1. wurtzite GaN (P63mc), Fe on Ga's site next to a vacancy of N, charge +1, spin 5/2, about Cs symmetry, nucleus: Ga with 3 N at 1.93 to 1.94 Å, 3.21 Å from the atom with the most spin, mean of 2 alike: r²SCAN on HSE06 geometries ⁶⁹Ga quadrupole coupling constant 47.3 MHz, atomic spin population (Voronoi partitioning) 0.051 electrons